First-principles data

Calculations on triclinic CdMg2Se4Te2Zn3 (space group P1) with vdW-DF-cx (remark: doubtful: it includes the strain energy of another functional's geometry) yield a mixing enthalpy with respect to Cm MgZn2Se2Te and Cm MgCd2Se2Te of 0.088 meV atom⁻¹.